Computed values

- H2O* → OH* + H* on Ru(0001) already carrying 9.8 × 10¹⁴ CO/cm², supercell area of 1.02 nm²: harmonic transition-state theory on optB88-vdW//rev-vdW-DF2 (remark: the same calculation in rev-vdW-DF2 missed its lab check on clean surfaces' barriers) log10 of the forward rate constant in s⁻¹ (200 °C) 0.4, log10 of the forward rate constant in s⁻¹ (300 °C) 2.6, log10 of the forward rate constant in s⁻¹ (400 °C) 4.2, log10 of the backward rate constant in s⁻¹ (300 °C, per site at unit coverages) 1.6
- reaction Ir(C2H4)2(Cp)* + O* → Ir(cyclo[CCHCHCHCH])(C2H4)2* + OH* on Ir(111) precovered with 7.4 O per nm², supercell area of 1.61 nm²: harmonic transition-state theory on optB88-vdW//rev-vdW-DF2 (remark: the same calculation in rev-vdW-DF2 missed its lab check on clean surfaces' barriers; may be too fast, as any rise to the separated fragments isn't counted) log10 of the forward rate constant in s⁻¹ (200 °C, per site at unit coverages) 5.7, log10 of the forward rate constant in s⁻¹ (300 °C, per site at unit coverages) 7.1, log10 of the forward rate constant in s⁻¹ (400 °C, per site at unit coverages) 8.1